Simulation summary

HSE gives a Si dangling bond (backed by two Si and one O) with added F near the interface of SiO2 on Si(001) (model 3) (0.8 Å into the Si from interface 2) (remark: one site in one model; the site was built around H, so may be tight; a lower structure may be missing; not checked against measurements) a binding energy (positive if bound) relative to interstitial F 8.1 Å into the Si (Fermi level at the VBM of Si) of 1.78 eV, a binding energy (positive if bound) relative to interstitial F 8.1 Å into the Si (Fermi level at mid-gap of Si) of 2.89 eV and a binding energy (positive if bound) relative to interstitial F 8.1 Å into the Si (Fermi level at the CBM of Si) of 3.01 eV.